Calculated properties

1. Hf2S in P-3m1: HISS+SOC calculated band gap 0.00 eV
2. ScHfTaO6 in P42nm, (100) surface, 9.6 Å film: r2SCAN+D3(BJ)-ATM calculated smallest direct gap 4.172 eV
3. HfAlC2 in P4/mmm, (110) surface, 6.8 Å film: HSE06 (remark: doubtful: it includes the strain energy of another functional's geometry) surface energy 1.34 J/m²
4. tetragonal Al5 Co4 Fe1 in P4/mmm: PBEsol lattice constant a 2.824 Å, lattice constant c 14.15 Å
5. cubic Cr2 Ta1 in Fd$\bar{3}$m, $\mathrm{Ru_{Cr}}$, 1 in 16: PBEsol density of states within about 0.4 eV of the Fermi level 1.125 states/eV per atom
6. tetragonal Mo2 Nb1 W1 in P4/mmm, $\mathrm{Va_{Nb}}^{0}$, 32-atom cell, from the pure elements: r²SCAN formation energy 4.71 eV
7. Ba3In2As4 in C2/m, (010) surface, 8.8 Å film: PBEsol surface energy 0.63 J/m²
8. Ag2SiS3 in Cmc21: LDA (remark: without LO-TO splitting) highest zone-center phonon 568 cm⁻¹
9. PdAg2GaF6 in P-1, neutral He interstitial, 30-atom cell, from the pure elements: r²SCAN formation energy 0.68 eV
10. half-Heusler YbPdBi, (110) facet, 9.4 Å film: r²SCAN mean distance to the nearest neighbour 2.797 Å, distance between the film's outermost nuclei 7.237 Å, shortest distance between two atoms 2.743 Å
11. orthorhombic calcium stannate, (100) facet, 5.7 Å film: LDA electron affinity 4.02 eV
12. orthorhombic Ge1 Nb1 Si2 Ta2 Ti3 in Amm2: r²SCAN density of states within about 0.4 eV of the Fermi level 0.737 states/eV per atom, shear modulus (Hill average) 93.52 GPa, Young's modulus (Hill average) 239.5 GPa, energy of mixing from Ti3Nb3GeSi2 and Ti3Ta3GeSi2 in the P-62m structure -0.118 meV/atom, Poisson's ratio (Hill average) 0.280, longitudinal speed of sound in a polycrystal 6.031 km/s
13. monoclinic Ni3 Se4 Te2 in C2/m: PBEsol bulk modulus 98 GPa
14. Ga3BN3P in P3m1, (11-20) surface, 4.8 Å film: r2SCAN+rVV10 ionization energy 5.55 eV
15. orthorhombic K1 Pt1 Rb1 Te2 in Imm2, (100) facet, 8.0 Å film: HSE06 work function 3.48 eV
16. tetragonal Au1 La2 Li1 O2 Te2 in P$\bar{4}$m2, $\mathrm{S_{O}}$ (site 2 of 2), 1 in 8: r²SCAN (remark: doubtful) substitution energy 3.67 eV
17. monoclinic Ca6 O1 S1 Si2 in C2/m: r²SCAN mean distance from O to its 6 nearest neighbours 2.417 Å, mean distance from S to its 6 nearest neighbours 2.681 Å
18. xenotime holmium phosphate, (110) facet, 4.9 Å film: CHGNet 0.3.0 (machine-learned potential) surface energy 0.75 J/m²
19. tetragonal Ca4 Ge1 Se5 in I4, $\mathrm{Ge_{Ca}}^{0}$, 30-atom cell, from the pure elements: PBEsol formation energy 3.84 eV
20. tetragonal Au1 Cu5 Ga2 in I4/mmm, $\mathrm{Ga_{Cu}}^{0}$ (next to 8 Cu and 4 Ga), 32-atom cell: PBEsol density of states within about 0.4 eV of the Fermi level 0.296 states/eV per atom
21. orthorhombic Al1 Ir1 Ni1 Y2 in Imm2, (100) facet, 8.3 Å film: r²SCAN density of states within about 0.2 eV of the Fermi level 0.807 states/eV per atom
22. I2 Mg2 Se1, 2D slab: PBEsol electron affinity 3.54 eV
23. hexagonal TiTe$_2$ (titanium ditelluride) in P6$_3$mc, $\mathrm{H_{i}}^{0}$, 24-atom cell: r2SCAN+D3(BJ) largest shift of a host atom 0.295 Å
24. tetragonal Ag8 Rh1 in I4/mmm, (001) facet, 6.1 Å film: r²SCAN (remark: doubtful) work function 4.34 eV